Calculated properties

| formula | space group | system | theory | remark | result |
|---|---|---|---|---|---|
| In4Ga6ScAlN12 | Cm | - | MACE-MPA-0 (machine-learned potential) | - | shear modulus (Hill average) 61.28 GPa; Young's modulus (Hill average) 158.3 GPa; highest zone-centre vibration of the computed cell 684.3 cm⁻¹; energy of mixing from In2Ga3AlN6 and In2Ga3ScN6 in the Pm structure 2.375 meV/atom; Poisson's ratio (Hill average) 0.291; longitudinal speed of sound in a polycrystal 5.959 km/s |
| As6 B1 Ga5 | Pmm2 | neutral Ga vacancy (site 2 of 3), 24-atom cell, chemical potentials of the pure elements | DFT-PBEsol | - | formation energy 2.86 eV |
| ordered ZnS$_{0.5}$Se$_{0.5}$ | P3m1 | neutral Se vacancy (site 2 of 3), 36-atom cell, chemical potentials of the pure elements | PBE+D3 | doubtful: it includes the strain energy of another functional's geometry | formation energy 3.13 eV |
| ordered Sn$_{1.5}$Ge$_{0.5}$C | P3m1 | - | DFT-PBE | doubtful: it includes the strain energy of another functional's geometry | formation energy 0.85 eV per atom |
| C2 Mo1 Si1 | P$\bar{4}$m2 | Sb incorporated on the Mo sublattice, 1 in every 8 substituted | DFT-r2SCAN | doubtful: it includes the strain energy of another functional's geometry | substitution energy 0.79 eV |
| Ru5Cu2Al7 | P4/mmm | - | SCAN | - | density of states within about 0.4 eV of the Fermi level 0.421 states/eV per atom |
| (001) ordered Hf$_{0.5}$Ti$_{0.5}$Si$_2$ surface | P2/c | 6.3 Å slab | DFT-PBE | - | work function 4.21 eV |
| Pb2Bi2Te5 | Cm | (010) surface, 9.5 Å film | DFT-PBE | - | ionization potential 4.30 eV |